{"compound": "single Cu adatom on 3% biaxially tensile-strained Pt(111)", "method": "transition-state theory on RPBE with PBEsol's prefactor", "remark": "not checked against measurements", "hopping rate per path in the easiest direction at 25 °C [s⁻¹]": 2.7e+09, "hopping rate per path in the easiest direction at 100 °C [s⁻¹]": 1.1e+10, "hopping rate per path in the easiest direction at 250 °C [s⁻¹]": 5.3e+10, "hopping rate per path in the easiest direction at 400 °C [s⁻¹]": 1.3e+11}
{"compound": "single W adatom on Bi-substituted Cu(111) (Bi in 1/4 of the top layer)", "method": "transition-state theory on PBEsol with r²SCAN+rVV10's prefactor", "remark": "not checked against measurements; the adatom is metastable, as it's lower once it enters or rearranges the surface; functionals disagree on its spin; the added element's arrangement is assumed", "hopping rate per path in the easiest direction at 25 °C [s⁻¹]": 0.89, "hopping rate per path in the easiest direction at 100 °C [s⁻¹]": 300, "hopping rate per path in the easiest direction at 250 °C [s⁻¹]": 220000, "hopping rate per path in the easiest direction at 400 °C [s⁻¹]": 8.8e+06}
{"compound": "isolated Mo(ads) on biaxially strained Al(111) (ε = −1.5%, compressive)", "method": "transition-state theory on r²SCAN+rVV10", "remark": "not checked against measurements; a lower site may have been missed; functionals disagree on its spin", "hopping rate per path in the easiest direction at 25 °C [s⁻¹]": 8e+10}
{"compound": "a single Ga adatom on monolayer 1T-PtSe2", "method": "transition-state theory on PBEsol with r²SCAN+rVV10's prefactor", "remark": "the same calculation in r2SCAN+rVV10 missed its lab check on barriers", "hopping rate per path in the easiest direction at 25 °C [s⁻¹]": 3.7e+07, "hopping rate per path in the easiest direction at 100 °C [s⁻¹]": 3.4e+08, "hopping rate per path in the easiest direction at 250 °C [s⁻¹]": 4.4e+09, "hopping rate per path in the easiest direction at 400 °C [s⁻¹]": 1.8e+10}